First-principles data

Formula	Case	Method	Remark	C_Q (e²qQ/h) of ¹¹⁵In [MHz]
amorphous InGaZnO4 generated with a cooling rate of 3 K/ps	In atom (bonded to 5 O at 2.03 to 2.30 Å), defect-free quenched configuration #8	r2SCAN with semicore states	such values missed their lab check, which had only other elements; a learned potential made the glass	-289
amorphous In2O3	In atom (bonded to 6 O; 3.43 Å from the defect) at an O vacancy (charge +2; the missing O was bonded to 4 In; nearest metals In at 2.3 Å, In at 2.5 Å, In at 2.5 Å, In at 2.6 Å and In at 3.1 Å)	HSE06 on r2SCAN geometries	such values missed their lab check, which had only other elements; a learned potential made the glass	244